r2SCAN+rVV10 gives K₂PbBi₂ [C2/m] a calculated smallest valence-to-conduction band separation at the same k-point of 0.27 eV and a calculated band gap with SOC of 0.00 eV.
HSE06 gives CeMnAsO [P4/nmm] a calculated smallest valence-to-conduction band separation at the same k-point of 1.69 eV.
HSE06 gives Rb₂MgBe₂Se₄ [C2/m] a calculated smallest valence-to-conduction band separation at the same k-point of 3.53 eV and a calculated band gap with SOC of 3.53 eV.
HSE06 gives LaSnF7 [P21] a calculated smallest valence-to-conduction band separation at the same k-point of 7.77 eV, a calculated band gap with SOC of 7.77 eV and a calculated smallest direct gap including spin–orbit coupling (SOC) of 7.77 eV.